Calculated properties

[DFT-PBE] Hf3ZrSe8, sheet, +6% uniaxial strain along a shortest lattice vector, other dimensions held: hole mass (harmonic mean over directions) = 0.183 m_e, energy relative to the unstrained cell = 27.66 meV/atom, uniaxial stress, positive in tension = 3.430 N/m
[DFT-PBE] geikielite (TiMgO₃) (remark: doubtful): hole mass (harmonic mean over directions) = 2.358 m_e
[LAK] SnZnTe2, sheet, -1.5% biaxial strain in its plane: hole mass (harmonic mean over directions) = 0.206 m_e, energy relative to the unstrained cell = 4.389 meV/atom, mean in-plane stress, positive in tension = -1.098 N/m
[GFN1-xTB (tight binding)] B4NP2As (space group Amm2): hole mass (harmonic mean over directions) = 0.226 m_e
[PBE+D3(BJ)] Mo₄S₄SeTe₃ (space group Pm, monoclinic), biaxially strained by +1% in the (001) plane: hole mass (harmonic mean over directions) = 1.084 m_e, energy relative to the unstrained cell = 2.441 meV/atom, mean in-plane stress, positive in tension = 2.016 GPa
[rVV10] PbGeO₂ (space group P4/nmm, tetragonal) (remark: doubtful): hole mass (harmonic mean over directions) = 1.909 m_e
[GLLB-SC] SnGe₄SiN₈ (space group R3m, rhombohedral) (remark: doubtful): hole mass (harmonic mean over directions) = 0.875 m_e
[RPBE+D3] Na2Zn2CSe (space group P4mm), +2.4% uniaxial strain along [001], other dimensions held: hole mass (harmonic mean over directions) = 0.815 m_e